When Co₂Fe₃NbP₆O₂₄ (space group No. 146) is calculated with r²SCAN+U shifted to the HSE06 gap, the ordinary refractive index at 589 nm is 1.85 and the real part of the refractive index for E ∥ c at 589 nm is 1.86. We ran r²SCAN on Ca3NiZn (space group C2/m) and found that its per-atom electron population of the occupied Ni(3d) states is 9.1, its Ni 3d-band center vs. EF (occupied states) is -1.52 eV, its per-atom electron population of the occupied Zn(3d) states is 10 and its Zn 3d-band center vs. EF (occupied states) is -7.32 eV. When intermetallic Pd₂CuAl (space group No. 123) is calculated with r²SCAN, the ε″ (interband, 0.5 eV) is 36, the ε″ (interband, 0.75 eV) is 49, the ε″ (interband, 1 eV) is 49, the ε″ (interband, 1.25 eV) is 43, the ε″ (interband, 1.5 eV) is 29 and the ε″ (interband, 2 eV) is 18. When Rb2MgH3F (space group Immm) is calculated with r²SCAN shifted to the HSE06 gap, the n (E ∥ a, λ = 589 nm) is 1.69, the RI at 589 nm (along b) is 1.63 and the real part of the refractive index for E ∥ c at 589 nm is 1.68. When intermetallic Ba₂AgZn₃Al₄ (space group No. 115) is calculated with r²SCAN, the (ρλ)_max (worst transport axis) is 22.6 ×10⁻¹⁶ Ω m². When intermetallic YFe₄Al₈ (space group No. 139) is calculated with r²SCAN, the logarithmic volume derivative of the magnetic moment is 1.56 and the bulk modulus B is 117 GPa. We ran r²SCAN on Na2RuH2F8 (space group C2/m) and found that its hole effective mass along b is 35 m0 and its effective hole mass parallel to a is 47 m0. We ran r²SCAN+rVV10 on rubidium promethium neptunium sulfide (Rb₂Pm₂NpS₆) (space group No. 12) and found that its electron effective mass along a is 3.1 m0 and its b-axis electron effective mass is 4.3 m0. We ran r²SCAN on intermetallic ScHfRhCu (space group No. 216) and found that its stiffness matrix element C11 is 194 GPa, its stiffness matrix element C12 is 118 GPa and its stiffness matrix element C44 is 55.6 GPa. We ran r²SCAN+U on strontium chromium molybdenum oxide (Sr₃Cr₂MoO₉) (space group No. 164) and found that its DOS effective mass md* of the conduction band is 5.7 m0, its effective density of states for electrons at T = 300 K is 3.4e+20 cm^-3, its energy offset of the next same-spin conduction band is 0.08 eV, its hole effective mass is 4.0 m0, its valence-band density-of-states effective mass is 13 m0 and its NV (300 K) is 1.2e+21 cm^-3. When NaBaCdAs2 (space group C2/m) is calculated with r²SCAN+rVV10, the distance between nearest arsenic atoms is 2.51 Å, the minimum cadmium–arsenic bond distance d_min is 2.73 Å, the minimum sodium–arsenic bond distance d_min is 2.90 Å and the minimum barium–arsenic bond distance d_min is 3.26 Å. We ran r²SCAN+rVV10 on BiTeSe₄ (space group No. 10) and found that its minimum tellurium–selenium bond distance d_min is 2.80 Å and its minimum bismuth–selenium bond distance d_min is 2.88 Å. We ran r²SCAN on Ta2MoPd (space group P4/mmm) and found that its DOS at EF with SOC is 0.79 per eV per atom. When intermetallic TiNb₂Pd₈ (space group No. 12) is calculated with r²SCAN, the magnitude of the Nb quadrupole coupling constant is 13.3 MHz and the maximum niobium nuclear quadrupole resonance (NQR) frequency is 2.21 MHz. We ran r²SCAN+rVV10 on AgSrTe₂Se₄ (space group No. 121) and found that its mean atomic volume is 27 Å³ per atom. When potassium mercury tin bromide (KHg₂SnBr₈) (space group No. 2) is calculated with r²SCAN+rVV10 shifted to the HSE06 gap, the theoretical absorption onset relative to the band gap is 0.04 eV, the direct-transition absorption onset at α = 10 × 10⁴ cm⁻¹ is 0.86 eV, the α at 589 nm (direct transitions only) is 2.3 per μm and the photovoltaic efficiency limit of a 0.5 μm film from direct optical transitions is 12.6 %. We ran r²SCAN on gadolinium terbium silver sulfide (GdTbAg₂S₄) (space group No. 35) and found that its mean atomic volume is 22 Å³ per atom. We ran r²SCAN on SrSO4 (space group P6422) and found that its per-atom electron population of the occupied S(3p) states is 1.2, its S 3p-band center vs. VBM (occupied states) is -5.86 eV, its per-atom electron population of the occupied O(2p) states is 5.0 and its O 2p-band center vs. VBM (occupied states) is -2.54 eV. When theta-Ga₂Cu is calculated with r²SCAN, the small-sphere absorption in water over the 400–700 nm range is 8.5 μm²/μm³ and the small-sphere absorption in water over the 700–1350 nm range is 3.8 μm²/μm³. When SrMnAs₂O₈ (space group No. 12) is calculated with r²SCAN+U, the incompressibility is 71 GPa. We ran r²SCAN+rVV10 on intermetallic Na₃BaSr₂Bi₃ (space group No. 38) and found that its ⟨V_Bader⟩(Na) is 10.9 Å3, its ⟨V_Bader⟩(Ba) is 32.2 Å3, its ⟨V_Bader⟩(Sr) is 23.8 Å3 and its ⟨V_Bader⟩(Bi) is 64.8 Å3. When intermetallic Mg₅AgZn₄ (space group No. 123) is calculated with r²SCAN, the plasma energy ħω_p is 7.46 eV, the rms band velocity at the Fermi level is 11.5 ×10⁵ m/s, the product of electrical resistivity ρ and carrier mean free path λ is 10.8 ×10⁻¹⁶ Ω m², the minimum plasma frequency is 6.75 eV, the Drude plasma energy (maximum over directions) is 7.79 eV and the figure of merit ρλ along the optimal transport axis is 9.96 ×10⁻¹⁶ Ω m². We ran r²SCAN shifted to the HSE06 gap on Tl2Cd2UO6 (space group C2/m) and found that its RI (long-wavelength limit) is 2.20, its high-frequency dielectric constant ε∞ is 4.84, its index of refraction n for 589 nm light is 2.29, its static electronic birefringence is 0.056, its birefringence (λ = 589 nm) is 0.067 and its νd is 17. We ran r²SCAN on alpha-V₃S and found that its spectral width of the hyperbolic regime is 0.00 eV and its absorptive part ε2 of the interband dielectric function averaged from 800 to 2500 nm is 62. We ran r²SCAN on intermetallic Ti₂Cu (space group No. 139) and found that its mean Bader charge on copper atoms is -1.20 e. When NaSeS₂ (space group No. 15) is calculated with HSE06, the theoretical Eg is 0.0 eV. We ran r²SCAN+rVV10 on ordered Rb₀.₅Na₀.₅ZnSb (space group No. 164) and found that its Vzz(Rb) is -2.75 ×10²¹ V/m², its electric field gradient asymmetry η at the rubidium nucleus is 0.00, its magnitude of the Rb quadrupole coupling constant is 8.88 MHz, its maximum rubidium nuclear quadrupole resonance (NQR) frequency is 4.44 MHz, its Vzz(Na) is 0.044 ×10²¹ V/m² and its electric field gradient asymmetry η at the sodium nucleus is 0.00. We ran r²SCAN+U on KNaCuSi4O10 (space group P-1) and found that its theoretical Eg is 2.9 eV. We ran r²SCAN on intermetallic Y₃Pd₄ (space group No. 148) and found that its (ρλ)_max (worst transport axis) is 27.7 ×10⁻¹⁶ Ω m². When copper(I) tetrathiomolybdate (Cu₂MoS₄) (space group No. 111) is calculated with r²SCAN+rVV10, the basal-plane hole effective mass is 1.2 m0 and the hole effective mass along the c axis is 1.0 m0. We ran r²SCAN on strontium bismuth tantalum oxide (Sr₂BiTaO₆) (space group No. 12) and found that its theoretical Eg is 2.7 eV. We ran r²SCAN on MgB₂S₄O₁₆ (space group No. 15) and found that its b-axis electron effective mass is 0.59 m0, its effective mass of electrons at an angle of 8° to [101] is 0.65 m0 and its effective mass of electrons at an angle of 5° to [101̄] is 0.69 m0.